* Mg2Zr [C2/m], (001) surface: BEEF-vdW, on RPBE's structures adsorption energy of O by BEEF-vdW -2.35 eV
* scheelite SrWO4 [I41/a]: first-order quasi-harmonic phonons in HSE06 (with r2SCAN's k-mesh correction) volume at 300 K with vibrations by HSE06 15.05 Å³ per atom, share of the positive part of the expansion at 300 K that modes with a negative Grüneisen parameter cancel, by HSE06 0.00 %